MoPt2Au2 in P-3m1 was studied in r2SCAN, where its D_calc equals 17.99 g/cm3, its mean nearest-neighbour (NN) spacing equals 2.758 Å, its lattice constant a equals 2.811 Å, its unit-cell parameter c equals 11.87 Å and its mean Pt-site bond distance (CN = 12) equals 2.824 Å.
YAsS2 in Cm, No. 8 was studied in PBEsol, where its mean Y-site bond distance (CN = 6) equals 2.708 Å.